| Crystal | Case | Functional | Remark | Result |
|---|---|---|---|---|
| reaction Ru(PhEt)* → Ru(cyclo[C(CHCH3)CHCHCHCHCH])* + H* on Ru(10-11) | PhEt: ethylbenzene | optB88-vdW//rev-vdW-DF2 | the same calculation in rev-vdW-DF2 missed its lab check | activation barrier from the adsorbed reactant 0.64 eV |
| *CH3C(O)2CHC(CH2)O → *CH3C(O)2CHC(CH)O + *H over Mo(110) | - | r2SCAN+rVV10//rev-vdW-DF2 | the same calculation in rev-vdW-DF2 missed its lab check | activation barrier from the adsorbed reactant 0.77 eV |
| *CH3CH2CHCH2 → *CH3CHCHCH2 + *H over Rh(111) | - | optB88-vdW//rev-vdW-DF2 | the same calculation in rev-vdW-DF2 missed its lab check | activation barrier from the adsorbed reactant 0.30 eV; energy of the transition state relative to the gas-phase reactant -0.98 eV |
| the reaction Mo((CH3)3CN)2(N(CH3)2)2* → Mo((CH3)3CN)(N(CH3)2)2* + (CH3)3CN* on Si-terminated hexagonal MoSi2(10-11) | - | optB88-vdW//rev-vdW-DF2 | the same calculation in rev-vdW-DF2 missed its lab check; the saddle has no imaginary mode on a rigid slab | activation barrier from the adsorbed reactant 0.67 eV; energy of the transition state relative to the gas-phase reactant -1.74 eV |